Calculated properties

Calculations on Ba3B2N4 (Pm-3m) with DFT-r2SCAN yield a net spin moment of 0.00 μB/atom.